Computed values

PBE0-D3(BJ) gives the gas-phase reaction Ta(NtBu)(NEt2)3 + HF → Ta(NtBu)F(NEt2)2 + HNEt2 (remark: not checked against measurements) a reaction enthalpy at 298 K of -90.0 kJ/mol and a reaction entropy at 298 K and 1 bar of 52 J/(mol K).
r2SCAN-D4//PBE0-D3(BJ) predicts that the gas-phase reaction SiH(NMe2)3 → Si(NMe2)2 + HNMe2 (remark: not checked against measurements) has a reaction enthalpy at 298 K of 202.4 kJ/mol.
RPBE//PBE0-D3(BJ) predicts that the gas-phase reaction AlH2(N(CH3)2) → AlH2(CH3NCH2) + H (remark: not checked against measurements) has a reaction enthalpy at 298 K of 345.5 kJ/mol.
ωB97M(2)//PBE0-D3(BJ) gives the gas-phase reaction AlF3 → AlF2 + F (remark: not checked against measurements) a reaction enthalpy at 298 K of 632.5 kJ/mol.
PBE0-D3(BJ)//ωB97X-D3(BJ) gives the gas-phase conversion of GaF₃ to Ga(CH₃O)F₂ via protonolysis by CH₃OH with release of HF an enthalpy of reaction at 298 K of 17.9 kJ/mol.
RPBE//PBE0-D3(BJ) predicts that the gas-phase reaction Al(CH3)BrCl → Al(CH3)Cl + Br (remark: not checked against measurements) has a reaction enthalpy at 298 K of 385.8 kJ/mol.
ωB97M(2)//PBE0-D3(BJ) gives the gas-phase reaction Al(CH3CH(CH2)CH3)2Cl → Al(CH3CH(CH2)CH3)Cl + CH3CH(CH2)CH3 (remark: not checked against measurements) a reaction enthalpy at 298 K of 335.6 kJ/mol.
r2SCAN-D4//PBE0-D3(BJ) predicts that the gas-phase reaction BiEt3 + H2O → BiEt2(OH) + C2H6 (remark: not checked against measurements) has a reaction enthalpy at 298 K of -43.2 kJ/mol.